Q: What does PBEsol (partly with r²SCAN force constants) + T-matrix give for Sr on C's site in 3C-SiC (space group F-43m) (charge +4) (remark: not checked against measurements; the defect's scattering is probably a little low; a weak resonance can come from the cell's size; from a small supercell, whose images affect the defect strongly; rough, as an atom is too loosely held to be harmonic)?
A: The phonon frequency at the scattering resonance is 0.99 THz.

Task: estimate the HSE06 (partly with r²SCAN force constants) + T-matrix result for O on a lattice site (OC) in cubic diamond (C) (net charge +2 e) (remark: not checked against measurements; from a small supercell, whose images affect the defect strongly).
Answer: phonon frequency at the scattering resonance 9.6 THz

Task: estimate the r²SCAN + T-matrix result for the F interstitial (F_i) in c-Si (net charge -1 e) (remark: not checked against measurements).
Answer: phonon frequency at the scattering resonance 2.9 THz